Relaxed structures from a DFT study of a Mo vacancy near the interface of amorphous HfO2 on monolayer MoS2

They can include metastable forms and reference structures, such as a clean host or a free molecule. Learned potentials proposed many of the starting structures, and made any amorphous part.

A periodic cell (H8Hf46Mo15O96S32, charge -4), relaxed in r2SCAN+rVV10:
197
Lattice="12.6898 0 0 0 10.9897 0 0 0 19.6023" pbc="T T T"
S 11.134 7.001 1.437
S 9.546 9.798 1.44
S 7.908 1.537 1.497
S 1.523 1.568 1.502
S 11.104 1.558 1.48
S 0.015 4.251 1.494
S 9.537 4.269 1.491
S 1.641 6.915 1.495
S 7.918 7.021 1.486
S 3.227 9.622 1.452
S 0.112 9.784 1.45
S 3.226 4.143 1.617
S 6.351 4.241 1.564
S 4.763 6.954 1.584
S 6.306 9.823 1.565
S 4.708 1.477 1.787
Mo 9.528 0.633 3.013
Mo 12.686 0.637 3.029
Mo 0.01 6.078 3.031
Mo 9.534 6.119 3.018
Mo 1.664 8.771 3.009
Mo 7.951 8.861 3.025
Mo 11.166 8.858 2.961
Mo 6.399 0.652 3.15
Mo 1.539 3.311 3.103
Mo 7.98 3.368 3.073
Mo 11.105 3.373 3.059
Mo 3.192 6.009 3.116
Mo 6.393 6.081 3.095
Mo 4.758 8.793 3.086
Mo 4.851 3.313 3.199
S 1.542 1.494 4.542
S 11.116 7.054 4.529
S 0.087 9.744 4.521
S 3.186 9.719 4.532
S 9.58 9.75 4.511
S 8.025 1.546 4.64
S 11.069 1.512 4.611
S 9.547 4.315 4.618
S 12.661 4.294 4.627
S 1.593 6.973 4.611
S 4.787 6.963 4.647
S 7.983 7.053 4.598
S 6.359 9.752 4.636
S 3.181 4.183 4.707
S 6.452 4.295 4.683
S 4.979 1.582 4.835
H 11.503 7.428 6.625
H 8.925 10.07 6.614
H 8.853 3.367 7.109
O 2.449 2.074 7.317
H 6.224 5.441 7.285
O 11.821 10.649 7.295
O 9.054 10.693 7.343
Hf 10.612 1.163 7.411
O 12.138 7.493 7.364
O 11.927 2.564 7.466
O 6.629 6.28 7.549
O 1.472 4.727 7.64
O 3.566 6.558 7.646
O 5.243 3.837 7.81
O 8.808 2.813 7.911
O 4.221 9.742 7.851
O 1.821 9.731 7.995
Hf 3.488 4.657 8.214
Hf 3.015 0.476 8.302
O 5.07 1.043 8.303
Hf 0.943 2.82 8.377
O 10.929 4.961 8.375
Hf 12.579 9.263 8.393
O 7.474 8.915 8.503
Hf 6.498 2.546 8.615
Hf 0.006 5.801 8.556
Hf 3.171 8.162 8.633
Hf 5.896 10.164 8.837
O 1.225 7.452 9.108
O 7.41 0.623 9.238
O 0.959 1.061 9.308
Hf 7.106 6.98 9.258
O 10.322 0.722 9.369
O 9.022 6.39 9.432
O 10.627 8.815 9.428
Hf 9.02 10.024 9.37
O 2.898 3.176 9.616
O 7.375 4.384 9.57
Hf 9.508 4.354 9.601
O 5.206 8.023 9.585
O 0.521 4.228 9.947
O 3.593 5.532 10.138
O 3.086 0.144 10.319
O 12.086 6.513 10.444
O 0.36 9.659 10.371
O 5.878 2.491 10.508
O 11.033 3.162 10.588
O 2.977 8.265 10.78
O 5.713 10.519 10.781
Hf 10.119 7.32 10.942
O 8.355 8.497 10.862
O 8.473 2.61 10.992
O 6.41 6.182 11.114
Hf 1.087 0.478 11.195
Hf 0.787 7.887 11.187
Hf 10.224 1.515 11.273
Hf 4.524 6.913 11.3
O 8.791 10.887 11.3
Hf 7.022 1.021 11.413
Hf 2.815 4 11.428
O 10.155 5.303 11.389
Hf 6.746 4.114 11.549
Hf 12.096 4.651 11.637
Hf 3.95 10.135 11.843
O 1.399 5.453 11.976
O 1.694 2.269 12.099
O 11.551 8.22 12.14
O 11.953 0.719 12.174
O 4.775 4.221 12.259
O 5.15 8.558 12.491
O 1.997 10.215 12.504
Hf 8.164 9.252 12.766
O 6.767 2.39 13.032
O 8.106 4.631 13.028
O 9.194 7.353 12.999
O 4.461 0.547 13.068
O 3.658 6.518 13.138
O 1.426 7.869 13.052
O 7.058 10.847 13.189
O 9.717 1.66 13.271
O 12.226 3.563 13.368
O 9.862 9.794 13.514
O 2.676 4.011 13.68
O 12.105 6.133 13.671
Hf 1.692 6.056 14.009
Hf 11.083 0.333 14.13
Hf 1.23 2.57 14.145
Hf 10.966 7.914 14.08
O 5.932 5.918 14.167
Hf 8.441 2.97 14.29
Hf 4.937 7.714 14.345
Hf 4.544 4.441 14.438
Hf 7.966 6.245 14.393
O 7.1 8.271 14.393
Hf 1.525 9.428 14.405
Hf 5.817 0.836 14.473
O 12.17 9.567 14.536
O 1.621 0.513 14.668
O 3.473 9.064 14.87
O 4.684 2.46 15.102
O 9.909 6.132 15.14
Hf 11.477 4.753 15.185
O 12.345 1.731 15.321
O 0.848 4.544 15.338
O 10.102 3.236 15.438
O 1.254 7.514 15.395
O 7.713 4.489 15.497
O 3.354 5.819 15.464
O 7.439 1.746 15.555
O 5.623 10.258 15.7
O 10.095 0.495 15.795
O 9.841 8.668 15.87
O 2.155 2.571 16.101
O 11.896 6.522 16.429
O 5.168 7.749 16.353
O 5.198 4.469 16.542
O 7.768 6.873 16.462
Hf 1.191 0.691 16.718
Hf 7.005 8.828 16.651
O 1.554 9.649 16.656
Hf 3.834 9.488 16.894
Hf 11.128 2.049 17.035
Hf 4.134 2.445 17.082
Hf 10.079 7.084 17.125
O 8.004 10.489 17.104
O 11.728 4.057 17.15
O 3.258 0.507 17.259
Hf 1.121 3.957 17.316
Hf 7.126 5.019 17.341
Hf 0.735 7.711 17.277
O 11.985 0.081 17.364
Hf 10.166 10.157 17.381
Hf 3.718 5.96 17.451
Hf 7.639 1.486 17.552
O 1.526 5.901 17.826
O 2.968 7.872 17.759
O 5.697 1.593 17.88
O 11.495 8.453 17.918
O 0.422 2.174 17.97
O 3.147 3.985 18.012
O 7.813 3.38 18.067
O 9.668 1.198 18.171
O 9.068 5.635 18.218
O 8.813 8.479 18.232
O 5.584 9.3 18.165
O 5.577 5.982 18.483
H 9.418 4.966 18.827
H 5.769 9.807 18.975
H 8.676 8.299 19.174
H 5.613 6.443 19.343

A periodic cell (H8Hf46Mo15O96S32, charge -4), relaxed in r2SCAN+rVV10:
197
Lattice="12.6898 0 0 0 10.9897 0 0 0 19.6023" pbc="T T T"
S 7.765 1.524 1.429
S 10.97 1.548 1.522
S 6.205 4.223 1.47
S 9.381 4.248 1.514
S 12.537 4.25 1.511
S 1.456 6.961 1.484
S 4.604 6.954 1.543
S 7.782 7.005 1.466
S 10.97 7.002 1.454
S 3.069 9.675 1.492
S 6.166 9.768 1.53
S 9.396 9.808 1.47
S 12.616 9.792 1.476
S 1.418 1.543 1.574
S 3.004 4.198 1.564
S 4.265 1.307 2.092
Mo 9.347 0.656 3.039
Mo 9.37 6.108 3.025
Mo 12.538 6.086 3.042
Mo 1.47 8.787 3.025
Mo 7.789 8.836 3.016
Mo 11.001 8.852 2.989
Mo 6.32 0.597 3.078
Mo 12.522 0.607 3.079
Mo 7.777 3.333 3.051
Mo 1.386 3.355 3.115
Mo 4.675 3.433 3.105
Mo 10.951 3.367 3.088
Mo 3.022 6.038 3.084
Mo 6.242 6.046 3.054
Mo 4.623 8.77 3.07
S 4.281 1.309 4.136
S 9.397 9.748 4.516
S 1.37 1.524 4.619
S 10.904 1.508 4.647
S 9.349 4.291 4.61
S 12.506 4.309 4.648
S 4.643 6.947 4.611
S 1.442 6.986 4.612
S 7.806 7.028 4.585
S 10.947 7.041 4.555
S 3.046 9.671 4.585
S 6.207 9.728 4.614
S 12.602 9.725 4.555
S 7.79 1.541 4.673
S 3.024 4.23 4.674
S 6.25 4.259 4.67
H 11.509 7.423 6.646
H 8.975 10.1 6.61
H 8.897 3.366 7.113
O 2.534 2.078 7.311
H 6.279 5.446 7.264
O 11.879 10.671 7.317
Hf 10.664 1.178 7.429
O 12.17 7.493 7.36
O 9.113 10.704 7.358
O 11.977 2.58 7.479
O 1.536 4.731 7.641
O 6.671 6.279 7.562
O 3.626 6.553 7.66
O 5.298 3.816 7.81
O 8.857 2.821 7.922
O 4.272 9.748 7.855
O 1.871 9.737 8
Hf 3.551 4.653 8.228
Hf 3.067 0.475 8.31
O 5.145 1.044 8.258
Hf 1.008 2.824 8.36
O 10.971 4.972 8.37
Hf 12.627 9.261 8.388
Hf 0.056 5.799 8.549
O 7.527 8.919 8.506
Hf 6.568 2.552 8.643
Hf 3.219 8.166 8.627
Hf 5.953 10.166 8.838
O 1.273 7.454 9.098
O 7.462 0.626 9.251
O 1.029 1.069 9.302
Hf 7.158 6.983 9.264
O 10.369 0.726 9.388
O 9.073 6.396 9.435
O 10.681 8.818 9.43
Hf 9.074 10.029 9.377
O 2.946 3.178 9.624
O 7.426 4.389 9.583
Hf 9.562 4.362 9.601
O 5.261 8.028 9.584
O 0.554 4.223 9.928
O 3.663 5.521 10.151
O 3.147 0.155 10.324
O 12.143 6.515 10.442
O 0.412 9.665 10.365
O 5.924 2.491 10.521
O 11.074 3.166 10.592
O 3.026 8.268 10.77
O 5.761 10.522 10.781
Hf 10.175 7.324 10.944
O 8.408 8.498 10.866
O 8.513 2.608 10.998
O 6.463 6.185 11.124
Hf 1.138 0.484 11.19
Hf 0.839 7.895 11.181
Hf 10.268 1.521 11.283
Hf 4.579 6.927 11.294
O 8.838 10.888 11.311
Hf 7.07 1.018 11.426
Hf 2.887 3.995 11.443
O 10.211 5.309 11.389
Hf 6.806 4.115 11.565
Hf 12.151 4.65 11.63
Hf 4.002 10.144 11.852
O 1.456 5.438 11.973
O 1.751 2.269 12.102
O 11.607 8.223 12.139
O 12.005 0.726 12.174
O 4.839 4.202 12.279
O 5.198 8.564 12.493
O 2.045 10.219 12.499
Hf 8.221 9.252 12.77
O 6.827 2.384 13.05
O 8.166 4.624 13.041
O 9.249 7.354 13.003
O 1.484 7.868 13.045
O 4.52 0.559 13.068
O 3.713 6.512 13.128
O 7.109 10.841 13.199
O 9.766 1.662 13.281
O 12.279 3.565 13.367
O 9.92 9.795 13.515
O 2.733 4.01 13.688
O 12.164 6.137 13.672
Hf 1.747 6.057 14.005
Hf 11.14 0.336 14.13
Hf 1.283 2.572 14.145
Hf 11.022 7.916 14.082
O 5.99 5.916 14.167
Hf 8.49 2.963 14.318
Hf 4.987 7.707 14.342
Hf 4.602 4.442 14.445
Hf 8.023 6.247 14.398
O 7.151 8.273 14.394
Hf 1.578 9.429 14.402
Hf 5.876 0.841 14.48
O 12.225 9.569 14.535
O 1.673 0.515 14.666
O 3.529 9.071 14.86
O 4.741 2.462 15.109
O 9.966 6.134 15.144
Hf 11.533 4.756 15.185
O 12.398 1.735 15.323
O 0.904 4.547 15.337
O 10.158 3.239 15.445
O 1.309 7.517 15.393
O 7.768 4.496 15.505
O 3.415 5.832 15.46
O 7.478 1.751 15.593
O 5.672 10.272 15.712
O 10.149 0.497 15.792
O 9.899 8.668 15.869
O 2.208 2.573 16.101
O 5.219 7.754 16.345
O 11.954 6.522 16.433
O 5.254 4.475 16.547
O 7.824 6.879 16.465
Hf 1.242 0.695 16.718
Hf 7.055 8.832 16.651
O 1.608 9.653 16.651
Hf 3.885 9.494 16.886
Hf 11.178 2.054 17.037
Hf 4.187 2.452 17.082
O 11.785 4.059 17.15
Hf 10.139 7.088 17.132
O 8.053 10.495 17.104
O 3.311 0.512 17.263
Hf 1.177 3.96 17.314
Hf 7.184 5.027 17.348
Hf 0.793 7.713 17.278
O 12.037 0.086 17.363
Hf 10.217 10.162 17.373
Hf 3.774 5.97 17.452
Hf 7.673 1.482 17.603
O 1.589 5.902 17.822
O 3.022 7.879 17.756
O 11.555 8.456 17.917
O 5.726 1.622 17.955
O 0.478 2.177 17.973
O 3.206 3.986 18.009
O 7.876 3.383 18.059
O 9.717 1.198 18.169
O 9.123 5.639 18.222
O 8.877 8.487 18.232
O 5.632 9.301 18.155
O 5.637 6.011 18.473
H 9.463 4.976 18.843
H 5.808 9.745 19.005
H 8.754 8.345 19.182
H 5.688 6.461 19.333

A periodic cell (H8Hf46Mo15O96S32, charge -2), relaxed in r2SCAN+rVV10:
197
Lattice="12.6898 0 0 0 10.9897 0 0 0 19.6023" pbc="T T T"
S 7.721 1.477 1.488
S 10.918 1.542 1.526
S 2.993 4.223 1.55
S 6.157 4.188 1.515
S 9.343 4.226 1.526
S 12.511 4.256 1.524
S 1.453 6.942 1.509
S 7.775 6.973 1.488
S 10.962 7.002 1.465
S 3.094 9.613 1.511
S 6.207 9.715 1.529
S 9.407 9.778 1.488
S 12.662 9.805 1.497
S 1.361 1.575 1.568
S 4.619 6.945 1.566
S 4.211 1.252 2.122
Mo 9.363 6.087 3.038
Mo 1.549 8.769 3.04
Mo 7.809 8.805 3.044
Mo 11.019 8.849 3.001
Mo 6.26 0.493 3.109
Mo 9.334 0.607 3.057
Mo 12.529 0.68 3.07
Mo 7.742 3.299 3.069
Mo 1.396 3.389 3.124
Mo 4.569 3.406 3.122
Mo 10.92 3.353 3.096
Mo 3.022 6.035 3.104
Mo 6.226 6.022 3.077
Mo 12.517 6.087 3.055
Mo 4.684 8.757 3.099
S 4.232 1.267 4.169
S 9.423 9.72 4.541
S 12.641 9.759 4.546
S 10.877 1.508 4.644
S 1.307 1.556 4.633
S 9.324 4.269 4.622
S 4.655 6.93 4.642
S 1.431 6.971 4.624
S 7.807 6.989 4.609
S 10.939 7.038 4.567
S 3.061 9.604 4.621
S 7.755 1.492 4.663
S 3.004 4.247 4.709
S 6.201 4.216 4.663
S 12.481 4.308 4.653
S 6.248 9.68 4.671
H 8.989 10.095 6.647
H 11.394 7.425 6.769
H 8.944 3.376 7.133
O 2.508 2.045 7.267
O 11.862 10.65 7.286
O 12.004 2.572 7.414
H 6.264 5.41 7.366
O 12.157 7.492 7.363
O 9.105 10.742 7.357
Hf 10.677 1.177 7.496
O 1.55 4.735 7.626
O 6.675 6.27 7.552
O 3.619 6.574 7.641
O 5.299 3.833 7.794
O 4.274 9.758 7.839
O 8.886 2.802 7.918
O 1.871 9.746 7.983
O 5.146 1.052 8.245
Hf 3.558 4.679 8.247
Hf 3.067 0.481 8.315
Hf 1.014 2.825 8.346
O 10.976 4.969 8.357
Hf 12.627 9.265 8.394
O 7.531 8.931 8.489
Hf 6.565 2.557 8.646
Hf 0.063 5.795 8.558
Hf 3.22 8.179 8.628
Hf 5.952 10.173 8.838
O 1.27 7.468 9.081
O 7.465 0.636 9.25
O 1.018 1.074 9.295
Hf 7.163 6.996 9.259
O 10.404 0.708 9.416
O 9.076 6.399 9.429
O 10.677 8.818 9.418
Hf 9.071 10.028 9.391
O 2.947 3.174 9.6
O 7.434 4.382 9.567
Hf 9.569 4.368 9.605
O 5.263 8.04 9.576
O 0.554 4.225 9.913
O 3.666 5.524 10.149
O 3.14 0.158 10.324
O 12.151 6.516 10.443
O 0.408 9.672 10.36
O 5.919 2.499 10.516
O 11.081 3.164 10.586
O 3.027 8.268 10.765
O 5.756 10.533 10.776
Hf 10.178 7.324 10.94
O 8.409 8.505 10.855
O 8.518 2.615 11.004
O 6.466 6.19 11.107
Hf 1.133 0.489 11.188
Hf 0.842 7.903 11.176
Hf 10.273 1.531 11.305
Hf 4.583 6.934 11.293
O 8.842 10.895 11.312
Hf 7.07 1.026 11.422
Hf 2.897 3.981 11.438
O 10.218 5.31 11.384
Hf 6.809 4.123 11.556
Hf 12.16 4.648 11.631
Hf 4 10.149 11.851
O 1.469 5.42 11.965
O 1.752 2.272 12.093
O 11.607 8.23 12.134
O 12.01 0.728 12.189
O 4.844 4.213 12.274
O 5.204 8.568 12.487
O 2.039 10.216 12.49
Hf 8.225 9.261 12.764
O 6.825 2.394 13.042
O 8.168 4.637 13.033
O 9.249 7.359 12.993
O 1.483 7.862 13.037
O 4.509 0.575 13.058
O 3.721 6.517 13.13
O 7.106 10.846 13.187
O 9.771 1.662 13.292
O 12.278 3.558 13.365
O 9.922 9.799 13.518
O 2.744 4.003 13.682
O 12.165 6.13 13.655
Hf 1.755 6.051 13.993
Hf 11.146 0.33 14.137
Hf 1.288 2.569 14.139
Hf 11.027 7.914 14.07
O 5.994 5.923 14.176
Hf 8.499 2.978 14.296
Hf 4.994 7.715 14.335
Hf 4.609 4.442 14.44
Hf 8.027 6.253 14.391
O 7.157 8.283 14.393
Hf 1.576 9.427 14.388
Hf 5.871 0.851 14.459
O 12.225 9.562 14.546
O 1.675 0.514 14.662
O 3.53 9.073 14.843
O 4.751 2.469 15.117
O 9.969 6.14 15.135
Hf 11.537 4.755 15.173
O 12.406 1.732 15.333
O 0.907 4.543 15.326
O 1.327 7.511 15.382
O 10.158 3.243 15.45
O 7.777 4.498 15.503
O 3.414 5.817 15.463
O 7.485 1.76 15.565
O 5.678 10.277 15.686
O 10.148 0.502 15.802
O 9.889 8.681 15.874
O 2.221 2.569 16.1
O 11.958 6.531 16.41
O 5.221 7.766 16.351
O 7.826 6.891 16.466
O 5.259 4.476 16.566
Hf 7.059 8.848 16.613
O 1.611 9.652 16.642
Hf 1.245 0.694 16.713
Hf 3.877 9.491 16.858
Hf 11.186 2.061 17.034
Hf 4.197 2.444 17.084
Hf 10.142 7.09 17.116
O 8.044 10.499 17.148
O 11.794 4.065 17.15
O 3.314 0.508 17.276
Hf 1.186 3.96 17.297
Hf 7.18 5.036 17.333
Hf 0.795 7.711 17.256
O 12.038 0.092 17.384
Hf 3.774 5.967 17.444
Hf 10.222 10.163 17.368
Hf 7.692 1.51 17.549
O 1.592 5.901 17.833
O 3.029 7.883 17.768
O 5.744 1.586 17.949
O 11.567 8.45 17.921
O 0.494 2.184 17.984
O 3.212 3.978 18.023
O 7.835 3.401 18.11
O 5.627 9.338 18.146
O 9.714 1.228 18.179
O 9.135 5.636 18.215
O 8.899 8.482 18.242
O 5.639 6.023 18.485
H 9.495 4.905 18.734
H 5.832 10.072 18.739
H 5.749 6.635 19.226
H 8.759 8.318 19.183

A periodic cell (H8Hf46Mo15O96S32, charge -1, net moment 1 μB), relaxed in r2SCAN+rVV10:
197
Lattice="12.6898 0 0 0 10.9897 0 0 0 19.6023" pbc="T T T"
S 7.696 1.442 1.508
S 10.883 1.49 1.539
S 6.13 4.153 1.528
S 9.307 4.182 1.536
S 12.475 4.208 1.533
S 1.411 6.892 1.514
S 7.732 6.937 1.499
S 10.919 6.952 1.472
S 3.045 9.559 1.508
S 9.351 9.735 1.506
S 12.589 9.741 1.48
S 1.315 1.526 1.556
S 2.959 4.157 1.578
S 4.574 6.896 1.574
S 6.146 9.686 1.56
S 4.146 1.193 2.225
Mo 9.323 6.044 3.047
Mo 1.477 8.736 3.03
Mo 10.967 8.798 3.01
Mo 6.249 0.476 3.14
Mo 9.304 0.56 3.077
Mo 12.498 0.6 3.057
Mo 1.338 3.312 3.143
Mo 7.712 3.26 3.088
Mo 10.89 3.308 3.103
Mo 4.57 3.373 3.15
Mo 2.979 5.992 3.113
Mo 6.188 5.989 3.09
Mo 12.479 6.043 3.063
Mo 4.601 8.707 3.119
Mo 7.758 8.763 3.061
S 4.26 1.264 4.267
S 1.288 1.507 4.641
S 10.868 1.457 4.645
S 9.3 4.228 4.634
S 1.388 6.939 4.628
S 7.769 6.949 4.624
S 10.899 6.988 4.58
S 3.015 9.578 4.623
S 9.377 9.671 4.56
S 12.581 9.705 4.553
S 7.745 1.46 4.694
S 2.966 4.2 4.716
S 6.183 4.192 4.69
S 12.442 4.265 4.663
S 4.608 6.881 4.658
S 6.195 9.642 4.683
H 9.014 10.097 6.668
H 11.316 7.429 6.869
H 8.976 3.388 7.146
O 2.503 2.041 7.246
O 11.87 10.652 7.273
O 12.025 2.576 7.382
H 6.271 5.412 7.405
O 12.143 7.5 7.366
O 9.118 10.764 7.358
Hf 10.695 1.184 7.525
O 1.565 4.747 7.618
O 6.684 6.28 7.551
O 3.624 6.592 7.635
O 5.307 3.849 7.79
O 4.283 9.773 7.829
O 8.909 2.802 7.921
O 1.88 9.761 7.976
O 5.155 1.066 8.24
Hf 3.075 0.494 8.316
Hf 1.024 2.836 8.341
Hf 3.57 4.699 8.26
O 10.985 4.978 8.35
Hf 12.634 9.275 8.398
O 7.542 8.947 8.483
Hf 0.074 5.803 8.562
Hf 3.229 8.197 8.628
Hf 6.574 2.568 8.651
Hf 5.96 10.186 8.841
O 1.275 7.486 9.07
O 7.476 0.65 9.25
O 1.023 1.088 9.292
Hf 7.176 7.013 9.26
O 10.432 0.706 9.432
O 9.087 6.411 9.429
O 10.685 8.828 9.414
Hf 9.079 10.039 9.4
O 2.954 3.182 9.592
O 7.446 4.39 9.563
Hf 9.582 4.38 9.608
O 5.273 8.058 9.573
O 0.559 4.235 9.903
O 3.682 5.532 10.154
O 3.147 0.168 10.323
O 12.166 6.527 10.445
O 0.416 9.686 10.359
O 5.926 2.513 10.517
O 11.093 3.173 10.584
O 3.035 8.277 10.762
O 5.765 10.548 10.776
Hf 10.19 7.333 10.941
O 8.419 8.517 10.854
O 8.53 2.628 11.008
O 6.476 6.203 11.103
Hf 1.142 0.502 11.188
Hf 0.853 7.918 11.175
Hf 10.285 1.545 11.316
Hf 4.594 6.95 11.295
O 8.853 10.908 11.315
Hf 7.08 1.039 11.425
Hf 2.916 3.982 11.442
O 10.231 5.32 11.383
Hf 6.822 4.137 11.556
Hf 12.175 4.656 11.633
Hf 4.011 10.165 11.854
O 1.486 5.418 11.963
O 1.765 2.283 12.092
O 11.619 8.244 12.133
O 12.023 0.74 12.197
O 4.86 4.225 12.28
O 5.214 8.582 12.488
O 2.047 10.226 12.489
Hf 8.24 9.275 12.764
O 6.838 2.409 13.042
O 8.179 4.653 13.034
O 9.262 7.372 12.992
O 1.494 7.87 13.034
O 4.517 0.596 13.056
O 3.736 6.529 13.134
O 7.115 10.858 13.185
O 9.785 1.673 13.3
O 12.289 3.564 13.366
O 9.936 9.811 13.523
O 12.178 6.137 13.648
O 2.762 4.009 13.683
Hf 1.771 6.058 13.99
Hf 11.162 0.339 14.141
Hf 1.304 2.578 14.139
Hf 11.043 7.923 14.067
O 6.007 5.935 14.186
Hf 8.515 2.994 14.291
Hf 5.009 7.729 14.335
Hf 4.624 4.45 14.442
Hf 8.04 6.267 14.392
O 7.171 8.298 14.394
Hf 1.59 9.437 14.386
Hf 5.882 0.867 14.454
O 12.239 9.57 14.554
O 1.691 0.523 14.665
O 3.545 9.087 14.84
O 4.769 2.483 15.128
O 9.981 6.151 15.133
Hf 11.551 4.766 15.168
O 12.424 1.743 15.34
O 0.921 4.551 15.322
O 1.352 7.52 15.379
O 10.171 3.255 15.456
O 7.793 4.511 15.508
O 3.427 5.82 15.469
O 7.5 1.774 15.557
O 5.695 10.292 15.683
O 10.162 0.516 15.809
O 9.899 8.696 15.879
O 2.241 2.58 16.104
O 11.973 6.55 16.395
O 5.237 7.783 16.356
O 7.839 6.908 16.47
O 5.272 4.486 16.588
Hf 7.075 8.869 16.6
O 1.626 9.662 16.643
Hf 1.26 0.704 16.715
Hf 3.889 9.5 16.853
Hf 11.203 2.076 17.035
Hf 4.213 2.451 17.092
Hf 10.156 7.099 17.111
O 11.81 4.082 17.153
Hf 0.809 7.721 17.248
O 8.057 10.515 17.167
O 3.327 0.517 17.287
Hf 1.203 3.972 17.293
Hf 7.19 5.052 17.33
O 12.053 0.106 17.397
Hf 3.788 5.976 17.445
Hf 10.238 10.173 17.365
Hf 7.714 1.532 17.532
O 1.604 5.913 17.838
O 3.049 7.895 17.779
O 11.584 8.455 17.927
O 5.766 1.58 17.951
O 0.512 2.2 17.992
O 3.227 3.988 18.039
O 7.827 3.42 18.134
O 5.644 9.377 18.148
O 9.727 1.256 18.188
O 9.153 5.645 18.219
O 8.922 8.491 18.247
O 5.657 6.062 18.498
H 5.845 10.189 18.634
H 9.522 4.883 18.683
H 5.804 6.803 19.1
H 8.784 8.321 19.186
